crystal, symmetry, system, method, result
ZnCr2Te4 (zinc chromium telluride), "Fd-3m, cubic", "Vac_Zn[0] center, supercell of 28 atoms", HSE06 hybrid DFT, density of states within about 0.4 eV of the Fermi level 0.223 states/eV per atom; spin polarisation near the Fermi level 28.31 %; net spin moment of the cell 22.8 μB; largest spin moment on one atom 3.412 μB
D019 MoCo3, -, -, LDA (VWN), density of states within about 0.4 eV of the Fermi level 1.026 states/eV per atom; largest spin moment on one atom 0.000 μB